Calculated properties

r²SCAN+rVV10 gives the reaction N2H4(g) → NH2* + NH2* (dissociative adsorption; NH2 goes to the Ga atom and NH2 to the N atom) at two bonded surface atoms (bare Ga and bare N) on clean GaN (10-10) facet (1.32 nm² simulation cell) (remark: its electronic state is in doubt) a TS distance between the N and Ga atoms that become bonded of 2.04 Å, a d(N–N) at the TS (bond formed) of 2.31 Å, a TS bond length of the N–N bond that is cleaved of 2.25 Å and a lower bound on the TS imaginary frequency of 263 cm-1.